[transition-state theory on rev-vdW-DF2//r²SCAN+rVV10 (no better than guessing on published processes)] bare Cu(111) versus amorphous HfO2 with 6.7 OH per nm², initial uptake of tetrakis(tert-butoxo)hafnium after the inhibitor (dimethylamino)trimethylsilane (100 Pa; a full layer wherever it stays), precursor at 10 Pa (remark: this method missed its lab check on sticking probabilities; first steps on ideal surfaces, not a film's selectivity; one patch of a glass that a learned potential made; the limits are for a further step that takes 1 s or no time; this approach missed its lab check on selectivity; uptake on HfO2 is rough): lower limit of log10 of the uptake rate on Cu(111) over that on HfO2 (250 °C) = 10.7, upper limit of log10 of the uptake rate on Cu(111) over that on HfO2 (250 °C) = 13.7